Crystal; System; Theory; Remark; Trap level E_t − E_v (+1/0) [eV]; Trap level E_t − E_v (0/−1) [eV]
La18.18Si18.18O63.64 glass; Al-for-La substitution (AlLa), mean of the individual site values; DFT (r2SCAN); "the same calculation in HSE06 failed its lab check; a learned potential made the glass"; 0.24; 4.43